DFT results

Crystal; Space group; Method; Width of the photon-energy range with hyperbolic dispersion [eV]; Mean imaginary part of the interband dielectric function from 800 to 2500 nm
Zn₂Ga₄Al₅; P1̄, no. 2; DFT (r2SCAN); 0.00; 117
La₄PdAl; P2₁/m, no. 11; DFT (r2SCAN); 0.00; 45
Sc₃ZrCu₄; P4/mmm, no. 123; DFT (r2SCAN); 0.00; 32
SrRh₂Zn₂B; P4/mmm, no. 123; DFT (r2SCAN); 0.00; 18
MnAuAl₂; P4/mmm, no. 123; DFT (r2SCAN); 0.00; 19
Cu5Al2; Cccm; DFT (r2SCAN); 0.00; 21
Sr₂Pt₇ZnP₃; I4̄m2, no. 119; DFT (r2SCAN); 0.00; 41
Au₃Si; Pmmn, no. 59; DFT (r2SCAN); 0.00; 52
CaLaPd₅Sb₂; P4/mmm, no. 123; DFT (r2SCAN); 0.00; 34
Zr₃Al; I4/mmm, no. 139; DFT (r2SCAN); 0.00; 48
CaMg₄Ag₅; P4/mmm, no. 123; DFT (r2SCAN); 0.00; 28
MgTi₂Pt₃; P4/mmm, no. 123; DFT (r2SCAN); 0.00; 41
Au₆In₂Ga; P3̄m1, no. 164; DFT (r2SCAN); 0.00; 37
CoNi₂As₄; C2/m, no. 12; DFT (r2SCAN); 0.00; 40
Ca₂In₆Sn; P3̄m1, no. 164; DFT (r2SCAN); 0.00; 59
Mg14AgGa; Amm2; DFT (r2SCAN); 0.00; 84
DySnGe; Cmcm, no. 63; DFT (r2SCAN); 0.00; 30
Ta4NbW4; I4/mmm; DFT (r2SCAN); 0.00; 29
La₂PdCu₂; C2/m, no. 12; DFT (r2SCAN); 0.00; 43
MgRh2Ga2; P4/mbm; DFT (r2SCAN); 0.00; 19
In₅Ga₃; Cmmm, no. 65; DFT (r2SCAN); 0.00; 79
SrPdPtSn; R3m; DFT (r2SCAN); 0.65; 9.8
Pt₃AuBe₂; P4/mmm, no. 123; DFT (r2SCAN); 0.00; 29
Ca₂MgScS₄; P2/m, no. 10; DFT (r2SCAN); 0.21; 0.59
YZr2Ag; P4mm; DFT (r2SCAN); 0.00; 43
MgPt₂Zn₆; C2/m, no. 12; DFT (r2SCAN); 0.00; 37
LaB₂C₂; P4/mbm, no. 127; DFT (r2SCAN); 0.00; 4.0
trinickel boride (Ni₃B); I4̄, no. 82; DFT (r2SCAN); 0.00; 61
Pt₂CuGe₄; R3̄m, no. 166; DFT (r2SCAN); 0.00; 47
Mg₅Rh₆Sb; Immm, no. 71; DFT (r2SCAN); 0.00; 25
Ca₂AgGa₃; Cm, no. 8; DFT (r2SCAN); 0.00; 25
MnRh₂Ga₃; P4/mmm, no. 123; DFT (r2SCAN); 0.00; 38